{"formula": "gas-phase reaction e + Rh(C₂H₄)(CO) → C₂H₄⁺ + Rh(CO) + 2e", "xc": "PBE0-D3(BJ)//ωB97X-D3(BJ)", "remark": "not checked against measurements", "thermochemical onset at 0 K [eV]": 11.68}
{"formula": "gas-phase ion-pair formation e⁻ + WCl5(PMe3) → WCl4(PMe3)⁺ + Cl⁻ + e⁻", "xc": "B2GP-PLYP-D3(BJ)//ωB97X-D3(BJ)", "remark": "not checked against measurements", "thermochemical onset at 0 K [eV]": 6.52}